Simulation summary

At the SOGGA level, Zn_In (site 3 of 3) in As5 In6 Sb1 [P-4m2] (with 8.33% zinc) (remark: doubtful) shows a total magnetic moment per cell of 0.364 μB and a max. atomic spin moment m_s of 0.033 μB.
At the vdW-DF-C09 level, a (10-10) slab of Mo2 Ta3 W4 [P-3m1] (7.8 Å thick film) shows a vacuum work function of 3.73 eV.
At the r2SCAN meta-GGA level, a (1 0 0) slab of Ag1 Bi1 F2 S1 [Cmcm] (5.7 Å thick film) shows a γ_surf of 0.43 J m⁻².
At the HSE06 hybrid DFT level, Ag2 As1 S4 Zn1 [I-4] shows a computed band-gap energy of 0.00 eV.